C$_{3}$CsMnN$_{3}$ in Fm$\bar{3}$m, no. 225 by hybrid DFT (HSE06) -> computed smallest direct gap 1.80 eV
LaO$_{7}$Ti$_{3}$ in P2$_{1}$/m, no. 11 by hybrid DFT (HSE06) -> computed smallest direct gap 1.37 eV
C$_{18}$H$_{14}$N$_{2}$O$_{4}$S in P$\bar{1}$, no. 2 by hybrid DFT (HSE06) -> computed smallest direct gap 3.98 eV, computed band gap with SOC 3.94 eV
K$_{2}$NaV$_{5}$O$_{14}$·5H$_{2}$O in P$\bar{1}$, no. 2 by hybrid DFT (HSE06) -> computed smallest direct gap 3.74 eV, computed band gap with SOC 3.74 eV
Li$_{3}$MnO$_{6}$Pt in C2, no. 5 by hybrid DFT (HSE06) -> computed smallest direct gap 0.74 eV
O$_{7}$PtRb$_{4}$Si$_{2}$ in P$\bar{1}$, no. 2 by DFT (r2SCAN) -> computed smallest direct gap 3.03 eV, computed band gap with SOC 2.83 eV
Br$_{5}$Cs$_{2}$MgRb in Immm, no. 71 by hybrid DFT (HSE06) -> computed smallest direct gap 4.91 eV, computed band gap with SOC 4.88 eV
In$_{2}$SnTe in I$\bar{4}$2d, no. 122 by GW (G0W0@HSE06) -> computed smallest direct gap 0.35 eV, QP weight at the VBM 0.74, quasi-particle pole strength at the conduction band bottom 0.76